monoclinic Br2O2Sn3 (#11) / r2SCAN+rVV10 / magnetic moment per atom: 0.00 μ_B/atom
monoclinic AlLuO6Y2 (#14) / r2SCAN meta-GGA / magnetic moment per atom: 0.00 μ_B/atom
rhombohedral LaInO3 (lanthanum indate) (#161) / r2SCAN meta-GGA / magnetic moment per atom: 0.00 μ_B/atom
Sr2CaSc2O6 (I4/mmm) / r2SCAN meta-GGA / mass density: 4.21 g/cm3 / cohesive energy per atom: 6.18 eV/atom
monoclinic Ba4O7 (#12) / DD-RSH-CAM with spin-orbit coupling / calculated VBM–CBM gap: 5.75 eV
rhombohedral Ba2IO6Rb (#148) / r2SCAN meta-GGA / volume: 17.3 Å³ per atom
AlCTi2 MAX phase, (10-10) face / r2SCAN meta-GGA / surface energy σ: 2.08 J/m^2
orthorhombic Ac3MnSi5 (#43) / r2SCAN meta-GGA / bulk modulus K: 71 GPa